DFT results

formula & symmetry & case & theory & surface energy [J/m²] \\
\hline
cubic TaMn$_3$ (100) surface & Fm$\bar{3}$m & - & r2SCAN meta-GGA & 2.03 \\
InTiN2 & R-3m & (01-18) surface & DFT (PBEsol) & 0.41 \\
triclinic Sr$_4$ZrN$_4$ (011) surface & P$\bar{1}$ & - & r2SCAN meta-GGA & 0.86 \\
cubic BiRhS (110) surface & P2$_1$3 & - & r2SCAN+rVV10 & 1.30 \\
cubic Gd$_3$Ga$_5$O$_{12}$ (100) surface & Ia$\bar{3}$d & - & r2SCAN meta-GGA & 1.52 \\
NaOCN & R3m & (11-26) surface & r2SCAN+rVV10 & 0.46 \\
monoclinic CaBe$_2$Se$_3$ (010) surface & Cc & - & r2SCAN meta-GGA & 0.40 \\
tetragonal Nb$_8$In (301) surface & I4/mmm & - & r2SCAN meta-GGA & 2.12 \\
orthorhombic Li$_3$MgZn (010) surface & Cmcm & - & r2SCAN meta-GGA & 0.58 \\
orthorhombic Mg$_2$CdSeS$_2$ (110) surface & Cmc2$_1$ & - & r2SCAN meta-GGA & 0.50 \\
monoclinic AlTi$_2$O$_5$ (101) surface & C2/m & - & r2SCAN meta-GGA & 0.88 \\
rhombohedral Y$_2$Zr$_2$N$_3$ (01$\bar{1}$5) surface & R$\bar{3}$m & - & r2SCAN meta-GGA & 1.23 \\